Calculated properties

We ran HSE06 on an N vacancy near the interface of SiO2 on Si3N4 (model 2) (within a-Si3N4, 6.3 Å beyond interface 2, first shell of 3 Si) (remark: one site in one model; the glass itself may hold the carrier; its rebonding leaves an atom further out short of a bond; this method missed its lab check; includes rebonding) and found that its vertical transition level relative to the a-Si3N4 valence band maximum, q = +3 → +2 is 2.89 eV, its energy gained by relaxing the defect in charge state +2 from the geometry of charge state +3 is 2.20 eV, its vertical transition level relative to the a-Si3N4 valence band maximum, q = +2 → +3 is -0.88 eV, its energy gained by relaxing the defect in charge state +3 from the geometry of charge state +2 is 1.57 eV and its mass-weighted atomic displacement on charge capture or emission, ΔQ (+3/+2) is 4.2 amu^½ Å.